First-principles data

[r²SCAN+rVV10] Ru (0001) [P63/mmc] deposited on BaTiO3 (11-20) [R3m]: shortest distance across = 2.02 Å, interface dipole = 1.54 eV
[r²SCAN+rVV10] ZrO2 (110) [Fm-3m] deposited on SrCO3 (101) [Pnma]: work of separation = 1.02 J/m², shortest distance across = 2.26 Å, interface dipole = 1.16 eV
[r²SCAN+rVV10] Zn(0001) on Li2O(111) (antifluorite structure) (remark: this method failed a lab check: a work of adhesion's change between two substrates): work of separation = 0.54 J/m², work of adhesion (at most twice the metal's surface energy) = 0.54 J/m², contact angle = 94 degrees
[r²SCAN+rVV10] P-421c Pd4S(100) on I41/amd Mo2N(101): work of separation = 5.11 J/m², shortest distance across = 2.46 Å, contact potential = 1.16 eV
[r²SCAN+rVV10] TaS2 (0001) [P63/mmc] deposited on LaSb (100) [Fm-3m]: work of separation = 0.90 J/m², shortest distance across = 2.56 Å, contact potential = 2.27 eV
[r²SCAN+rVV10 with HSE06 band edges] MoTe2/In2Se3-tet bilayer: electron barrier from the lower sheet into the upper = 0.242 eV
[dielectric-dependent PBE0] TaN0.24O2.14/GaN interface (remark: a learned potential made the glass): calculated insulator gap = 4.782 eV
[a dielectric-dependent hybrid with spin–orbit coupling] β-Al1.5In0.5O3/β-Al0.25Ga1.75O3 on β-Al0.25Ga1.75O3(010): electron barrier from the first layer into the second = -0.549 eV, calculated first layer's gap = 6.114 eV, calculated second layer's gap = 5.310 eV
[HSE06 with r²SCAN's spin-orbit shift] MoSSe/PtSeTe bilayer: calculated lower sheet's gap = 1.131 eV, calculated upper sheet's gap = 1.938 eV
[r²SCAN+rVV10] R-3m SrCN2(01-12) on R-3c NdAlO3(01-12): shortest distance across = 2.34 Å
[r²SCAN+rVV10 with HSE06 band edges] P6/mmm NbAu2(10-10) on C2221 Y3TaO7(110) (remark: this method failed a lab check: a barrier's change between two metals on one substrate): electron barrier = 0.78 eV, hole barrier = 4.29 eV
[r²SCAN+rVV10 with HSE06 band edges] YZn (110) [Pm-3m]/BN (110) [F-43m] contact (remark: this method failed a lab check: a barrier's change between two metals on one substrate): electron barrier = 2.75 eV, hole barrier = 3.04 eV